* Ta6C3N [R3]: DFT (r2SCAN) volume 12.7 A^3/atom
* MgNiO$_2$ [R$\bar{3}$m, No. 166], temperature: 300: Boltzmann equation in r2SCAN+U (remark: without scattering by spins) average lattice thermal conductivity at 300 K (r2SCAN+U) 25.8 W m-1 K-1, minimum over directions of the lattice thermal conductivity κ$_l$ at 300 K from Boltzmann transport using r2SCAN with a Hubbard U correction 22.66 W m-1 K-1, κ$_{lat}$ anisotropy ratio (max/min) at 300 K from BTE calculations using r2SCAN with a Hubbard U correction 1.21
* LaTi(BO$_3$)$_2$ [P2$_1$/m, No. 11], temperature: 300: r2SCAN+U (remark: without scattering by spins) largest principal value of the r2SCAN+U BTE lattice thermal conductivity tensor at 300 K 3.80 W m-1 K-1, κ$_l$,avg (300 K, isotopically pure, BTE, r²SCAN+U) 3.57 W m-1 K-1, κ$_{ph}$,a (300 K, r2SCAN+U BTE) 3.34 W m-1 K-1, b-axis lattice thermal conductivity κ$_l$ at T = 300 K from Boltzmann transport theory at the r²SCAN+U level 3.80 W m-1 K-1, phonon thermal conductivity in the c direction at 300 K from the BTE with r2SCAN+U force constants 3.37 W m-1 K-1
* (10$\bar{1}$2) AlB2-type ScB$_2$ surface: DFT (r2SCAN) work function φ 3.87 eV; vs lab value: ScB2 (P6/mmm): work function = 2.8 eV (Richardson value, stabilized emission, thermionic emission)